DFT results

Q: What does r2SCAN molecular dynamics give for one impact of a neutral 25 eV Ar atom on Si(100)-(2×1), with one H on each dimer atom, after 3.4 exchanges per nm² of H for F (incident along the normal, on a line that passes 1.44 Å from F 1.5 Å above the top and 1.75 Å from Si at the top, slab at 0 K, depths below the host's highest atom, negative above it) (remark: one trajectory, not a mean)?
A: The distance of the incident particle from the nearest target atom 1.2 fs into the simulation is 3.22 Å, the distance of the incident particle from the nearest target atom 7.1 fs into the simulation is 2.65 Å, the distance of the incident particle from the nearest target atom 13 fs into the simulation is 2.15 Å, the distance of the incident particle from the nearest target atom 19 fs into the simulation is 1.84 Å, the distance of the incident particle from the nearest target atom 25.4 fs into the simulation is 1.94 Å and the distance of the incident particle from the nearest target atom 32.1 fs into the simulation is 2.46 Å.

Q: What does r2SCAN molecular dynamics give for one impact of a neutral 5 eV H atom on uncovered W(110) substrate (incident along the normal, on a line that passes 0.87 Å from W at the top and 0.84 Å from W 2.1 Å below the top, slab at 0 K, depths below the host's highest atom, negative above it) (remark: one trajectory, not a mean; leaves out the loss to the electrons, which may be larger)?
A: The distance of the incident particle from the nearest target atom 9.5 fs into the simulation is 1.46 Å, the distance of the incident particle from the nearest target atom 11.5 fs into the simulation is 1.32 Å, the distance of the incident particle from the nearest target atom 16.7 fs into the simulation is 1.58 Å, the distance of the incident particle from the nearest target atom 21.9 fs into the simulation is 2.63 Å, the distance of the incident particle from the nearest target atom 29.7 fs into the simulation is 3.38 Å and the distance of the incident particle from the nearest target atom 35.8 fs into the simulation is 3.83 Å.

Task: estimate the r2SCAN molecular dynamics result for one impact of a neutral 50 eV Ar atom on bare Ge(100), with buckled dimers (p(2×2)) (incident along the normal, aimed at a point 0.1 Å from the middle of the widest gap between the top atoms, on a line that passes 1.88 Å from Ge 1.6 Å below the top and 0.26 Å from Ge 3.0 Å below the top, slab at 0 K, depths below the host's highest atom, negative above it) (remark: one trajectory, not a mean).
Answer: distance of the incident particle from the nearest target atom 28.4 fs into the simulation 1.34 Å, distance of the incident particle from the nearest target atom 58.1 fs into the simulation 2.87 Å, distance of the incident particle from the nearest target atom 84.4 fs into the simulation 3.01 Å, distance of the incident particle from the nearest target atom 122.5 fs into the simulation 3.65 Å and distance of the incident particle from the nearest target atom 147.9 fs into the simulation 4.18 Å

Q: What does r2SCAN molecular dynamics give for one impact of a neutral 25 eV Ar atom on TiN(111), with a full layer of NH in the places of the next N (incident along the normal, on a line that passes 1.44 Å from H 1.0 Å above the top and 1.54 Å from H 1.0 Å above the top, slab at 0 K, depths below the host's highest atom, negative above it) (remark: one trajectory, not a mean)?
A: The distance of the incident particle from the nearest target atom 65.3 fs into the simulation is 2.38 Å, the distance of the incident particle from the nearest target atom 107.3 fs into the simulation is 2.70 Å, the distance of the incident particle from the nearest target atom 123.8 fs into the simulation is 2.61 Å, the distance of the incident particle from the nearest target atom 138.8 fs into the simulation is 2.45 Å and the distance of the incident particle from the nearest target atom 168.3 fs into the simulation is 3.16 Å.

Q: What does r2SCAN molecular dynamics give for one impact of a neutral 50 eV Ar atom on uncovered amorphous Al₂O₃ surface (incident along the normal, on a line that passes 0.79 Å from O 0.6 Å below the top and 0.88 Å from Al 1.2 Å below the top, slab at 0 K, depths below the host's highest atom, negative above it) (remark: one trajectory, not a mean; a learned potential made the glass)?
A: The distance of the incident particle from the nearest target atom 31.6 fs into the simulation is 2.23 Å, the distance of the incident particle from the nearest target atom 52.6 fs into the simulation is 2.27 Å, the distance of the incident particle from the nearest target atom 79.8 fs into the simulation is 2.51 Å, the distance of the incident particle from the nearest target atom 101.3 fs into the simulation is 2.83 Å, the distance of the incident particle from the nearest target atom 139.3 fs into the simulation is 3.51 Å and the distance of the incident particle from the nearest target atom 157.9 fs into the simulation is 3.54 Å.

Q: What does r2SCAN molecular dynamics give for one impact of a neutral 50 eV Ar atom on bare Cu(111) (incident along the normal, on a line that passes 1.39 Å from Cu at the top and 1.43 Å from Cu at the top, slab at 0 K, depths below the host's highest atom, negative above it) (remark: one trajectory, not a mean)?
A: The distance of the incident particle from the nearest target atom 0.8 fs into the simulation is 3.97 Å, the distance of the incident particle from the nearest target atom 5 fs into the simulation is 3.37 Å, the distance of the incident particle from the nearest target atom 9.2 fs into the simulation is 2.80 Å, the distance of the incident particle from the nearest target atom 13.4 fs into the simulation is 2.26 Å, the distance of the incident particle from the nearest target atom 17.8 fs into the simulation is 1.80 Å and the distance of the incident particle from the nearest target atom 22.7 fs into the simulation is 1.55 Å.

Task: estimate the r2SCAN molecular dynamics result for one impact of a neutral 25 eV Kr atom on Mo(110), with half a layer of O in threefold hollows (2×1) (incident along the normal, on a line that passes 0.97 Å from Mo 0.1 Å below the top and 1.70 Å from Mo at the top, slab at 0 K, depths below the host's highest atom, negative above it) (remark: one trajectory, not a mean).
Answer: distance of the incident particle from the nearest target atom 1.3 fs into the simulation 3.85 Å, distance of the incident particle from the nearest target atom 9.8 fs into the simulation 3.37 Å, distance of the incident particle from the nearest target atom 18.4 fs into the simulation 2.96 Å, distance of the incident particle from the nearest target atom 27.1 fs into the simulation 2.45 Å, distance of the incident particle from the nearest target atom 36.3 fs into the simulation 1.92 Å and distance of the incident particle from the nearest target atom 40.7 fs into the simulation 1.80 Å

Task: estimate the r2SCAN molecular dynamics result for one impact of a neutral 50 eV Ar atom on Si₀.₅Ge₀.₅(100)-p(2×2) (clean, buckled dimers) (incident at 55° from the normal, on a line that passes 1.65 Å from Ge at the top and 1.99 Å from Ge 1.5 Å below the top, slab at 0 K, depths below the host's highest atom, negative above it) (remark: one trajectory, not a mean).
Answer: distance of the incident particle from the nearest target atom 0.8 fs into the simulation 3.86 Å, distance of the incident particle from the nearest target atom 5 fs into the simulation 3.28 Å, distance of the incident particle from the nearest target atom 9.2 fs into the simulation 2.74 Å, distance of the incident particle from the nearest target atom 13.4 fs into the simulation 2.27 Å, distance of the incident particle from the nearest target atom 17.8 fs into the simulation 1.93 Å and distance of the incident particle from the nearest target atom 22.2 fs into the simulation 1.83 Å

Q: What does r2SCAN molecular dynamics give for one impact of a neutral 50 eV Ar atom on unhydroxylated α-quartz SiO₂(0001) terminated by siloxane bridges (incident along the normal, on a line that passes 1.66 Å from O at the top and 1.59 Å from O 0.2 Å below the top, slab at 0 K, depths below the host's highest atom, negative above it) (remark: one trajectory, not a mean)?
A: The distance of the incident particle from the nearest target atom 549.8 fs into the simulation is 2.53 Å.

Q: What does r2SCAN molecular dynamics give for one impact of a neutral 35 eV Ar atom on rearranged configuration of F- and NH-bearing amorphous Si₃N₄ (incident along the normal, aimed at a point 0.1 Å from the middle of the widest gap between the top atoms, on a line that passes 0.24 Å from H 1.7 Å below the top and 0.37 Å from N 2.5 Å below the top, slab at 0 K, depths below the host's highest atom, negative above it) (remark: one trajectory, not a mean; a learned potential made the glass)?
A: The distance of the incident particle from the nearest target atom 32.4 fs into the simulation is 2.29 Å, the distance of the incident particle from the nearest target atom 44.7 fs into the simulation is 2.43 Å, the distance of the incident particle from the nearest target atom 80.7 fs into the simulation is 2.27 Å, the distance of the incident particle from the nearest target atom 142.8 fs into the simulation is 2.14 Å, the distance of the incident particle from the nearest target atom 193.9 fs into the simulation is 2.74 Å and the distance of the incident particle from the nearest target atom 227.1 fs into the simulation is 3.60 Å.

Q: What does r2SCAN molecular dynamics give for one impact of a neutral 5 eV O atom on monolayer of MoS2 (incident along the normal, aimed at a point 0.1 Å from the highest Mo atom, on a line that passes 1.77 Å from S at the top and 1.80 Å from S at the top, slab at 0 K, depths below the host's highest atom, negative above it) (remark: one trajectory, not a mean)?
A: The distance of the incident particle from the nearest target atom 1.2 fs into the simulation is 3.36 Å, the distance of the incident particle from the nearest target atom 9.2 fs into the simulation is 2.85 Å, the distance of the incident particle from the nearest target atom 17.3 fs into the simulation is 2.38 Å, the distance of the incident particle from the nearest target atom 25.8 fs into the simulation is 1.99 Å, the distance of the incident particle from the nearest target atom 35.2 fs into the simulation is 1.72 Å and the distance of the incident particle from the nearest target atom 50 fs into the simulation is 1.44 Å.

Task: estimate the r2SCAN molecular dynamics result for one impact of a neutral 75 eV Ar atom on fluorinated monoclinic HfO₂(1̄11) surface with 18.3 F atoms per nm² (incident along the normal, aimed at a point 0.1 Å from the middle of the widest gap between the top atoms, on a line that passes 1.73 Å from F 1.0 Å above the top and 1.85 Å from F 0.3 Å above the top, slab at 0 K, depths below the host's highest atom, negative above it) (remark: one trajectory, not a mean).
Answer: distance of the incident particle from the nearest target atom 0.7 fs into the simulation 3.41 Å, distance of the incident particle from the nearest target atom 4.1 fs into the simulation 2.87 Å, distance of the incident particle from the nearest target atom 7.5 fs into the simulation 2.39 Å, distance of the incident particle from the nearest target atom 11 fs into the simulation 2.02 Å, distance of the incident particle from the nearest target atom 14.5 fs into the simulation 1.82 Å and distance of the incident particle from the nearest target atom 19.5 fs into the simulation 1.31 Å